First-principles data

We ran r2SCAN+rVV10 on silicon aluminum oxide glass (Al/(Si+Al) = 0.17) (remark: a learned potential made the glass) and found that its density is 2.295 g/cm3, its elastic modulus is 70.7 GPa, its average cation CN is 4.00, its mean bond length is 1.639 Å and its energy of formation from the elements is -2.97 eV per atom.
We ran r²SCAN on Si₀.₄₅₇N₀.₅₄₃:H glass (30 at.% H, 2.261 g/cm3) (remark: a learned potential made the glass) and found that its static dielectric constant ε0 is 6.05.
When amorphous Si53Ti20Ba15La12 oxide is calculated with r2SCAN+rVV10 (remark: a learned potential made the glass), the density is 3.716 g/cm3, the elastic modulus is 67.0 GPa, the average cation CN is 5.15, the mean bond length is 2.093 Å and the energy of formation from the elements is -3.22 eV per atom.
We ran r2SCAN with HSE06's shift on amorphous Ti75Bi25 oxide (remark: a learned potential made the glass) and found that its calculated Tauc optical gap is 3.67 eV and its real part of the refractive index at 633 nm is 2.447.